r2SCAN predicts that trigonal CoCuZnGa2 in #156 has an energy of formation of -0.12 eV per atom.
r2SCAN predicts that SiC: 4H-SiC with 1 Al and 3 C added, and 3 Si removed, structure b7be10 has an energy from the start of -1.78 eV.
r2SCAN+rVV10 predicts that the (0001) surface of Cd3Zn2Cl10 in R-3m has an ionization potential of 8.36 eV.
r2SCAN gives monoclinic Na2Y(CO3)2(OH) in #15 a net moment of 0.00 μB per atom.
PBE predicts that zinc-blende CdTe has a net moment of 0.00 μB per atom.
HSE06+D3 predicts that cubic NbICl in #216 has an energy of formation of -0.94 eV per atom.
r2SCAN predicts that a (0001)-oriented surface of hexagonal BaLaCu4 in #191 has a surface energy of 0.82 J/m².
r2SCAN+rVV10 predicts that rhombohedral BiSb in #160 has a density of 8.28 g/cm³, an energy above competing phases of -9 meV/atom, a cohesive energy of 2.69 eV/atom and a states at Fermi level of 0.02 per eV per atom. Experiment gives BiSb (R-3m) a density of 8.392 g/cm³ (284.15 K, specific gravity of Bi-Sb alloy).